formula, case, functional, remark, activation energy of non-dissociative desorption at 400 °C (Arrhenius) [eV], log10 of the rate coefficient for molecular desorption in s⁻¹ at 250 °C, log10 of the rate coefficient for molecular desorption in s⁻¹ at 400 °C, log10 of the rate coefficient for molecular desorption in s⁻¹ at 550 °C
a-MoO3 surface (4.1 OH nm⁻²) representing the native oxide of molybdenum, "MoO2Cl2 adsorbed on a full inhibitor layer of pyridine (bound by pyridine → C5H4N* + H*; 2.0 per nm²), cell footprint 1.46 nm²", transition-state theory on HSE06-D3(BJ)//r2SCAN+rVV10, not checked against measurements; a structure isn't fully relaxed; its electronic state is in doubt; one patch of a glass that a learned potential made; with estimated vibrations, 1.48, 3.4, 6.6, 8.6